* Pt3Ag2Cu7 [#115]: PBEsol density 13.08 g/cc, average distance from each atom to its closest neighbor 2.601 angstrom, length of lattice vector a 3.707 angstrom, c-axis lattice parameter 11.51 angstrom, mean distance d_avg of the 12 nearest atoms from the Pt site 2.653 angstrom
* Ca3In2Bi4 [#58]: PBEsol density 6.921 g/cc, average distance from each atom to its closest neighbor 3.046 angstrom, length of lattice vector a 6.848 angstrom, lattice parameter b 17.02 angstrom, c-axis lattice parameter 4.880 angstrom, mean first-shell distance at the Bi site 3.189 angstrom
* Bi4Se3Te3 [P2/m]: PBE+D3(BJ) density 7.811 g/cc, average distance from each atom to its closest neighbor 2.970 angstrom, length of lattice vector a 7.390 angstrom, lattice parameter b 4.267 angstrom, c-axis lattice parameter 10.09 angstrom, lattice parameter β (conventional cell) 103.6 °
* AgLi2Sb [#225]: r²SCAN density 5.715 g/cc, average distance from each atom to its closest neighbor 2.843 angstrom, length of lattice vector a 6.566 angstrom, mean distance d_avg of the 8 nearest atoms from the Ag site 2.843 angstrom
* SnSTe [#160]: r2SCAN+D3(BJ) density 5.775 g/cc, average distance from each atom to its closest neighbor 2.805 angstrom, length of lattice vector a 3.591 angstrom, c-axis lattice parameter 21.50 angstrom, mean distance d_avg of the 3 nearest atoms from the Sn site 2.582 angstrom
* GaAl3N4 [#215], -1% (001) biaxial strain: PBE density 3.967 g/cc, average distance from each atom to its closest neighbor 1.908 angstrom, minimum first-shell coordination distance d_min of N 1.900 angstrom, d_max from N to its first coordination shell 1.962 angstrom, out-of-plane strain ε⊥ for the (001) orientation 1.028 %
* CaCl2 [#225]: PBEsol density 2.530 g/cc, average distance from each atom to its closest neighbor 2.870 angstrom, length of lattice vector a 6.629 angstrom, mean distance d_avg of the 8 nearest atoms from the Ca site 2.870 angstrom; vs experiment: CaCl2 (Pnnm): density 2.16 g/cm³ (298 K)
* LaPdCdCu [#216]: PBEsol density 8.690 g/cc, average distance from each atom to its closest neighbor 2.968 angstrom, length of lattice vector a 6.854 angstrom, mean distance d_avg of the 8 nearest atoms from the La site 2.968 angstrom
* β-Ag3VO4: r²SCAN density 6.002 g/cc, average distance from each atom to its closest neighbor 1.946 angstrom, length of lattice vector a 4.973 angstrom, c-axis lattice parameter 9.813 angstrom, mean distance d_avg of the 4 nearest atoms from the Ag site 2.318 angstrom
* rock-salt TiN [Fm-3m]: PBE density 5.357 g/cc, average distance from each atom to its closest neighbor 2.125 angstrom, length of lattice vector a 4.249 angstrom, mean distance d_avg of the 6 nearest atoms from the N site 2.125 angstrom; vs experiment: density 5.39 g/cm³ (B1, 298 K, composition about TiN0.97), a = 4.24 Å (fcc, bulk)
* ZrSe2 [#137]: PBEsol density 5.924 g/cc, average distance from each atom to its closest neighbor 2.675 angstrom, length of lattice vector a 4.595 angstrom, c-axis lattice parameter 6.616 angstrom, mean distance d_avg of the 2 nearest atoms from the Se site 2.675 angstrom; vs experiment: ZrSe2 (P-3m1): density 5.47 g/cm³
* ZrHfO4 [#4]: LDA density 8.239 g/cc, average distance from each atom to its closest neighbor 2.063 angstrom, length of lattice vector a 5.063 angstrom, lattice parameter b 5.160 angstrom, c-axis lattice parameter 5.220 angstrom, lattice parameter β (conventional cell) 99.49 °